Calculated properties

According to DFT-r2SCAN, a neutral Nb antisite on the W site (NbW) in ZrNbW<sub>4</sub> (F-43m, No. 216) (24-atom supercell) has an average outward movement of the atoms coordinating the defect site of 0.018 Å and a greatest distance moved by any host atom of 0.020 Å. According to DFT-PBEsol, a neutral Co antisite on the Te site (CoTe) in La<sub>6</sub>CoTe<sub>2</sub> (P31m, No. 157) (27-atom supercell) has an average outward movement of the atoms coordinating the defect site of -0.123 Å and a greatest distance moved by any host atom of 0.270 Å. According to DFT-r2SCAN, a neutral missing Mg atom (VMg) (next to 12 Mg, 1 Ni and 1 Sr) in SrMg<sub>11</sub>Ni (C2/m, No. 12) (52-atom supercell) has an average outward movement of the atoms coordinating the defect site of -0.167 Å and a greatest distance moved by any host atom of 2.393 Å. At the DFT-PBEsol level, a neutral missing Si atom (VSi) (site 13 of 13) in GeSi<sub>13</sub> (Cm, No. 8) (28-atom supercell) shows an average outward movement of the atoms coordinating the defect site of -0.233 Å and a greatest distance moved by any host atom of 0.401 Å. According to DFT-r2SCAN, a neutral missing In atom (VIn) (site 5 of 7) in In<sub>7</sub>N<sub>6</sub>As (P1, No. 1) (28-atom supercell) has an average outward movement of the atoms coordinating the defect site of 0.009 Å and a greatest distance moved by any host atom of 3.183 Å. At the DFT-r2SCAN level, a neutral Ti-on-Al antisite (next to 8 Al and 4 Nb) in Ti3Nb3Al10 (Cmmm) (32-atom cell) shows an average outward movement of the atoms coordinating the defect site of 0.004 Å and a greatest distance moved by any host atom of 0.054 Å. According to DFT-r2SCAN, a neutral missing Co atom (VCo) (next to 8 Co, 1 Nb, 1 Ta and 2 Ti) in TiTaNbCo<sub>9</sub> (Amm2, No. 38) (24-atom supercell) has an average outward movement of the atoms coordinating the defect site of -0.014 Å and a greatest distance moved by any host atom of 0.112 Å. According to DFT-r2SCAN, a neutral missing O atom (VO) (next to 1 Sc) in La<sub>3</sub>ScO<sub>6</sub> (R-3, No. 148) (40-atom supercell) has an average outward movement of the atoms coordinating the defect site of 0.065 Å and a greatest distance moved by any host atom of 0.078 Å.